First-principles data

We ran transition-state theory on optB88-vdW//r2SCAN+rVV10 on the reaction Ru(EtCp)(dmpd) → Ru(EtCp)* + dmpd* (Ru(EtCp)(dmpd) = (2,4-dimethylpentadienyl)(ethylcyclopentadienyl)ruthenium) at a full inhibitor layer of butanethiol (bound by BuSH → C4H9S* + ½ H2; 5.6 per nm²), less one molecule per cell, on clean (100)-oriented TiN surface (cell footprint 1.78 nm², gas pressure set to 10 Pa) (remark: not checked against measurements; from a constrained structure, not a true saddle; its electronic state is in doubt; the inhibitors move aside, over an unknown barrier; the reference layer relaxed to a lower form; with estimated vibrations) and found that its log10 of the rate constant from the adsorbed state in s⁻¹ at 250 °C is -68.6.

We ran transition-state theory on optB88-vdW//r2SCAN+rVV10 on the reaction [C2H3O2]* + Hf(NMe2)4 → NMe2* + [C2H3O2]Hf(NMe2)3 (Hf(NMe2)4 = tetrakis(dimethylamido)hafnium) at a full inhibitor layer of acetic acid (bound by AcOH + OH* → C2H3O2* + H2O; 0.7 per nm²) on methylated a-SiO$_{2}$ slab modeling SiOCH, bearing 2.8 Si-CH$_{3}$ groups and 1.4 OH groups per nm² (cell footprint 1.45 nm², gas pressure set to 10 Pa) (remark: not checked against measurements; a higher saddle may lie on the way; an unconfirmed saddle; one patch of a glass that a learned potential made; the slab may have a lower form; with estimated vibrations) and found that its log10 of the rate constant from the adsorbed state in s⁻¹ at 250 °C is -1.9.

When the reaction HfCpCl3 → Hf(C5H5)Cl2* + Cl* (with one of the surface's OH pulled off it and onto the Hf in the product's settled form; HfCpCl3 = trichloro(cyclopentadienyl)hafnium) on amorphous Al$_{2}$O$_{3}$ film surface with an areal OH density of 7.2/nm² (cell footprint 1.11 nm², gas pressure set to 10 Pa) is calculated with transition-state theory on rev-vdW-DF2//r2SCAN+rVV10 (remark: this method missed its lab check on sticking probabilities; includes a surface proton's move; one patch of a glass that a learned potential made; other bonds change too; the saddle may be that of another motion; the slab has a lower form), the log10 of the rate constant from the adsorbed state in s⁻¹ at 250 °C is 2.9.

When the reaction Hf(MeCp)2Me(OMe) → Hf(MeCp)2(OMe)* + Me* (Hf(MeCp)2Me(OMe) = methoxo(methyl)bis(methylcyclopentadienyl)hafnium) on hydroxylated monoclinic ZrO2(-111), with 4.5 bridging OH per nm² (1.33 nm² cell, gas at 10 Pa) is calculated with transition-state theory on HSE06-D3(BJ)//r2SCAN+rVV10 (remark: r2SCAN+rVV10 missed its lab check on sticking probabilities; includes a rearrangement of the surface; with estimated vibrations), the log10 of the rate constant from the adsorbed state in s⁻¹ at 250 °C is 3.5.